polar orthorhombic HfO₂ (Pca2₁) with N on 3.12% of anion sites, charge-compensated by vacancies on 1.56% of O sites, (111) film at +2% biaxial strain, Hf32O61N2 cell | r2SCAN+rVV10 (remark: not checked against measurements) | mean static permittivity (at fixed strain) 23.2 | static permittivity normal to the film (at fixed strain) 21.2 | mean optical permittivity 4.79 | static permittivity along the long axis a (at fixed strain) 20.3 | static permittivity along b (at fixed strain) 24.4 | static permittivity along the polar axis c (at fixed strain) 24.8
SiO₂(101) surface (α-cristobalite) bearing 4.9 OH/nm² as single silanols, reaction O-Si(OEt)3* + H2O → O-Si(OH)(OEt)2* + EtOH (co-reactant's ligand exchange; following O-H* + Si(OEt)4 → O-Si(OEt)3* + EtOH; the grafted Si is bonded to one O of the surface), 1.63 nm² cell | r2SCAN+rVV10 (remark: the saddle covers only part of the step) | zero-point correction to the activation barrier (from the adsorbed state) -0.09 eV | zero-point correction to the transition-state energy (relative to the separated reactants) 0.02 eV